DFT results

DD-PBE0 gives interstitial H in amorphous InGaZnO4 (168-atom sample no. 5, Fermi level at the conduction band minimum, against ½H2) (remark: a learned potential made the glass; not checked against measurements) a formation energy E^f[X^q] of the lowest-energy site, q = +1 of -0.58 eV and a most-stable-site formation energy (charge -1, only hydridic H counted at -1) of 0.13 eV.